Simulation summary

1. transition state 1 of the Si(NH2)F2-NH2 + HF2⁻ reaction in water (Si-N cleavage, silicon nitride cluster model), 3 further explicit waters, etchant at 1 mol/L, associative path; at this point: Si-F forms: ωB97M-V/SMD//B3LYP-D4 Wiberg bond index of the Si–N bond to the leaving group 0.83, IAO charge on the central Si atom 1.97 e, IAO charge q(N) of the leaving atom -1.04 e, WBI(Si–F, forming) 0.03
2. Co(iPr-amd) adsorbed on Co/Si-terminated CoSi(100), iPr-amd: N,N'-diisopropylacetamidinate: r²SCAN+rVV10//rev-vdW-DF2 (remark: the same calculation in rev-vdW-DF2 missed its lab check; the energy of spin polarization is rev-vdW-DF2's; the slab's lower magnetic state isn't used) formation energy taking Co(s), CH4(g), NH3(g) and H2(g) as the reference states 6.34 eV
3. polar orthorhombic Hf0.5Zr0.5O2 (space group 29) with cation-site Co at 6.25% and compensating O vacancies on 3.12% of the O sublattice, fully relaxed at zero stress, one Hf15Zr15Co2O62 special quasirandom structure, uniform switching path that exchanges the polar and spacer layers: HSE06 on r²SCAN+rVV10 geometries calculated band gap (at the transition state) 4.6 eV
4. diamond cubic Si, Zn–Sn complex (Zn_Si–Sn_Si), charge -1, spin 1/2, about C3v symmetry, nucleus: Si with 3 Si at 2.34 to 2.35 Å and 1 Sn at 2.53 Å, 2.53 Å from the atom with the most spin, mean of 3 alike: r²SCAN on HSE06 geometries (remark: the isotropic part lacks core polarization) isotropic hyperfine interaction with the ²⁹Si nucleus -6.61 MHz, ²⁹Si anisotropic hyperfine parameter b (with A∥ = a + 2b) -3.58 MHz